Calculated properties

Q: What does PET-OMat-S (machine-learned potential) give for Ba2Zn2Al (C2/m)?
A: The cell volume per atom is 30.8 Å3/atom.

Q: What does r²SCAN give for ScCo3B (Pm-3m)?
A: The DOS within ~0.2 eV of EF is 0.431 states/eV per atom, the electron spin polarization in an energy window around EF is -49.84 % and the maximum atom-resolved spin moment is 0.564 Bohr magnetons.

Q: What does PBEsol give for NaBC (P-6m2)?
A: The stiffness matrix element C13 is 4.16 GPa, the stiffness matrix element C33 is 220.7 GPa, the stiffness matrix element C44 is 47.75 GPa, the Poisson's ratio (Voigt–Reuss–Hill average) is 0.186, the vL (polycrystal) is 10.37 km/s and the S-wave velocity of the polycrystalline material is 6.438 km/s.

Task: estimate the PBEsol result for Li2Nb2Se3O (#156).
Answer: effective mass of electrons 0.56 m0